With r2SCAN+U, we obtain for FeSbO4 [I41md] an E_f of -1.69 eV/atom.

With DFT-HSE06, we obtain for LiLuTe2 [P-3m1] a calculated energy gap of 1.81 eV.

Calculations on tetragonal MgFeSn4 [I422] with DFT-PBEsol yield a largest site-resolved magnetic moment of 2.11 μB, a spontaneous magnetization of 0.17 T, an unsigned degree of spin polarisation at EF of 19 % and a min(E_non-FM) − EFM of 39 meV per magnetic atom.

With DFT-r2SCAN, we obtain for Cs2LiAs [Cmcm] a net magnetization of 0.00 Bohr magnetons per atom.

With r2SCAN+D4, we obtain for monoclinic P2BrCl7 [Cm] a mass per unit volume of 2.13 g cm⁻³ and a formation energy ΔEcp relative to the most competing phases of 49 meV/atom.

With DFT-HSE06, we obtain for CaBeSbH [P3m1] a calculated lowest direct bandgap of 2.51 eV, a mass per unit volume of 4.14 g cm⁻³ and a formation energy ΔEcp relative to the most competing phases of -100 meV/atom.

Calculations on tetragonal RbNaCdO2 [I-4m2] with DD-r2SCANH with spin-orbit coupling yield a DD-r²SCANH Eg(min. direct) − Eg(fundamental) of 0.10 eV.

Calculations on K2NaZn3P3 [P-6m2] with DFT-HSE06 yield a calculated energy gap of 1.54 eV.

Calculations on monoclinic RbAg2NbSe4 [C2/m] with DFT-r2SCAN yield a V/N of 29.7 Å³ per atom.

Experiment gives TiB (Pnma) a band gap of 0 eV (a metal, no gap). Calculations on tetragonal TiB [I4_1/amd] with DFT-r2SCAN yield a calculated energy gap of 0.00 eV.

Calculations on Ti3Pd3SiP2 [P-62m] with DFT-r2SCAN yield a K0 of 183 GPa.

With DFT-r2SCAN, we obtain for rhombohedral NaLi2MoF6 [R3] (remark: the magnetic order is undecided) a net magnetization of 0.30 Bohr magnetons per atom.